First-principles data

Q: What does RPBE//rev-vdW-DF2 give for conversion of surface-bound cyclo[C(CHCH)CH(O)CHCHCH] to cyclo[C(CHC)CH(O)CHCHCH] by O adatoms, with OH* as co-product, on Rh(100) (remark: not checked against measurements)?
A: The reaction energy with each species adsorbed separately is -0.14 eV.